r2SCAN run on diamond cubic Si [Fd-3m], Zn on Si's site next to interstitial O, charge 0, C2v symmetry, atom: the defect's O, with 2 Si and 1 Zn as neighbours finished: highest local vibrational mode (LVM) frequency with only this atom allowed to move = 676 cm-1, middle principal Einstein frequency of the atom with the rest of the lattice held fixed = 390 cm-1, single-atom vibrational frequency in the softest direction with all other atoms frozen = 223 cm-1
r2SCAN run on baddeleyite-type hafnium dioxide, silicon-vacancy pair (Si_Hf–v_O), charge +2, at a 3-fold site of O and a 4-fold site of O, C1 symmetry, atom: the defect's Si, with 4 O as neighbours finished: highest local vibrational mode (LVM) frequency with only this atom allowed to move = 596 cm-1, middle principal Einstein frequency of the atom with the rest of the lattice held fixed = 577 cm-1, single-atom vibrational frequency in the softest direction with all other atoms frozen = 543 cm-1
r2SCAN run on 4H-SiC [P63mc], P on Si's site next to interstitial H, 4H polytype, charge 0, Cs symmetry, atom: the defect's H, with 1 P and 2 Si as neighbours finished: highest local vibrational mode (LVM) frequency with only this atom allowed to move = 1561 cm-1, middle principal Einstein frequency of the atom with the rest of the lattice held fixed = 1464 cm-1, single-atom vibrational frequency in the softest direction with all other atoms frozen = 1358 cm-1
r2SCAN run on beta-trisilicon tetranitride [No. 176], native silicon interstitial (Siᵢ), charge -1, Cs symmetry, atom: the defect's Si, with 1 N and 2 Si as neighbours finished: highest local vibrational mode (LVM) frequency with only this atom allowed to move = 395 cm-1, middle principal Einstein frequency of the atom with the rest of the lattice held fixed = 315 cm-1, single-atom vibrational frequency in the softest direction with all other atoms frozen = 170 cm-1
r2SCAN run on α-quartz silicon dioxide [No. 154], zirconium-oxygen pair (Zr_Si–Oᵢ), charge -2, C1 symmetry, atom: the defect's O, with 1 Si and 1 Zr as neighbours (remark: further local modes may be missing) finished: highest local vibrational mode (LVM) frequency with only this atom allowed to move = 806 cm-1, middle principal Einstein frequency of the atom with the rest of the lattice held fixed = 398 cm-1, single-atom vibrational frequency in the softest direction with all other atoms frozen = 319 cm-1